At the r2SCAN meta-GGA level, Al3PAsSb (space group Imm2) (on the lattice of Ga3PAsSb) shows a Debye temperature (elastic) of 393.8 K.